rhombohedral MgZnO2 (R-3m, No. 166)
functional: DFT (PBEsol)
remark: doubtful: it includes the strain energy of another functional's geometry
relative energy vs. the Pmc21 polymorph: -59.23 meV per atom

trigonal CdZnSe2 (P3m1, No. 156)
functional: DFT (PBEsol)
relative energy vs. the Pmc21 polymorph: 15.51 meV per atom

tetragonal TiVO4 (I-4m2, No. 119), started as F222
functional: r2SCAN meta-GGA
remark: doubtful: it includes the strain energy of another functional's geometry
relative energy vs. the Pmc21 polymorph: -9.12 meV per atom

Cd2SeTe (R3m)
functional: PBE+D3
remark: doubtful: it includes the strain energy of another functional's geometry
relative energy vs. the Pmc21 polymorph: 4.65 meV per atom